First-principles data

5H-CaAlSi (P-6m2), As substituting for Si (site 3 of 3), 1 in 20; LDA (remark: doubtful: it includes the strain energy of another functional's geometry); substitution energy -0.6 eV
tetragonal AgInSe2, vanadium dopant on an indium site, 1 in 8; MACE-MPA-0 (machine-learned potential); substitution energy 0.4 eV
zirconium titanium molybdenum carbide (Zr2TiMoC4) (R3m), boron dopant on a carbon site (B_C) (next to 3 Mo and 3 Zr), 1 in 16; r²SCAN; substitution energy 0.2 eV
Pd9Ni2Te (P4/mmm), Mn substituting for Pd (site 2 of 4), 1 in 18; r²SCAN (remark: doubtful: the cells may be in different spin or electronic states, so their differences needn't come from the stated change); substitution energy -1.5 eV